Simulation summary

With GGA-PBE, we obtain for Al1 As3 Ga1 In1 (Imm2) a lattice parameter a of 4.158 Å, a unit cell dimension b of 4.164 Å, a lattice constant c of 17.68 Å, a theoretical density of 4.734 g/cm³ and a mean nearest-neighbour (NN) spacing of 2.523 Å.

With GGA-PBEsol, we obtain for B1 Co1 Fe1 (Cm) (+0.8% uniaxial strain along [010]) a lattice parameter a of 7.048 Å, a unit cell dimension b of 4.177 Å, a lattice constant c of 6.977 Å, a theoretical density of 8.122 g/cm³, a mean nearest-neighbour (NN) spacing of 2.097 Å and a shortest B nearest-neighbour distance of 2.043 Å.

Experimentally, unstrained ZrTiO4 (orthorhombic, Pbcn) has a density of 5.15 g/cm³ (theoretical density from unit cell). Calculations on ZrTiO4 (P2/c) (+1.2% biaxial strain in the (001) plane) with GGA-PBEsol yield a lattice parameter a of 5.543 Å, a unit cell dimension b of 5.560 Å, a lattice constant c of 5.699 Å, a theoretical density of 4.370 g/cm³, a mean nearest-neighbour (NN) spacing of 1.964 Å and a shortest Zr nearest-neighbour distance of 2.059 Å.

With PBE+D3(BJ), we obtain for TaMoAs2I2 (Cm) (+1% uniaxial strain along [010]) a lattice parameter a of 12.83 Å, a unit cell dimension b of 3.524 Å, a lattice constant c of 6.047 Å, a theoretical density of 8.366 g/cm³, a mean nearest-neighbour (NN) spacing of 2.627 Å and a shortest Mo nearest-neighbour distance of 2.549 Å.